Calculated properties

| compound | space group | system | theory | remark | orientationally averaged effective hole mass (harmonic average) [m_e] |
|---|---|---|---|---|---|
| Pb5CdTe6 | C2/m | - | PW91 | - | 0.179 |
| HfSi2C3 | P3m1 | - | LDA | - | 2.212 |
| Li5SbO5 | C2/m | uniaxial strain ∥ [001]: -1.5% | PBEsol | doubtful | 1.323 |
| Na2TaNbO6 | R-3 | - | PBEsol | doubtful | 3.712 |
| La2CrO6 | I-42m | - | WC | doubtful | 2.450 |
| ZrSi3O8 | Cmmm | - | LDA | - | 1.676 |
| CaCdF4 | P4/mmm | +1.6% biaxial strain in (100), no Poisson relaxation | MS2 | - | 2.071 |
| Mg2SSe | Cm | - | PBE | - | 0.708 |
| ordered Cs0.5Li0.5Cl0.5Br0.5 | R3m | - | PBE | - | 1.478 |
| HfGeO4 | I4_1md | - | PBE | - | 1.793 |
| ordered Zn2Ge0.5Si0.5O4 | I-4 | uniaxial strain ∥ [110]: -1% | r²SCAN | doubtful | 3.025 |
| Sr2Ca2Sb2O | Imm2 | - | PBE | - | 0.260 |